Simulation summary

formula & system & method & average zinc–chlorine bond length [Å] & average zinc–iodine bond length [Å] & average zinc–nitrogen bond length [Å] & shortest non-bonded Cl...H distance between molecules [Å] & shortest intermolecular H···H distance [Å] & shortest non-bonded C...H distance between molecules [Å] \\
\hline
solid Zn(tmeda)ICl & crystalline molecular solid, C2/c symmetry, primitive-cell Z = 4 & rev-vdW-DF2 & 2.240 & 2.558 & 2.116 & 2.63 & 2.15 & 2.74 \\